Simulation summary

tricarbonyl(2,3-dimethylbutadiene)ruthenium adsorbed on α-cristobalite SiO2(101) with 2.4 OSiMe3 and 2.4 OH per nm² (molecular adsorption, coverage 0.61 nm⁻²) was studied in r²SCAN+rVV10 (remark: distant slab atoms move, so it may depend on the cell's size; one of several forms of this termination), where its shortest adsorbate-surface Ru(ads)···H(surf) contact (non-bonded) equals 3.17 Å and its largest Δr(Ru–C) upon adsorption equals 0.013 Å.
(2,4-dimethylpentadienyl)(ethylcyclopentadienyl)ruthenium adsorbed on amorphous Si3N4 with 4.3 NH2 and 4.3 NH per nm² (coverage 0.86 per nm², intact) was studied in r²SCAN+rVV10 (remark: one small patch, and a learned potential made the glass; the surface is metastable, as it has a lower form), where its shortest adsorbate-surface Ru(ads)···H(surf) contact (non-bonded) equals 2.87 Å, its largest Δr(Ru–C) upon adsorption equals -0.032 Å and its largest adsorption-induced change in C-C bond length equals 0.010 Å.
RuCp2 adsorbed on hydroxylated monoclinic HfO2(001), with 7.6 bridging OH per nm² (molecular adsorption, coverage 0.95 nm⁻²) was studied in r²SCAN+rVV10, where its shortest adsorbate-surface Ru(ads)···H(surf) contact (non-bonded) equals 2.59 Å and its largest Δr(Ru–C) upon adsorption equals 0.024 Å.
Within r²SCAN+rVV10, (2,4-dimethylpentadienyl)(ethylcyclopentadienyl)ruthenium adsorbed on amorphous Al2O3 with 7.2 OH per nm² (coverage 0.90 per nm², intact) (remark: one small patch, and a learned potential made the glass; the surface is metastable, as it has a lower form) is found to have a shortest adsorbate-surface Ru(ads)···H(surf) contact (non-bonded) of 2.51 Å and a largest Δr(Ru–C) upon adsorption of -0.042 Å.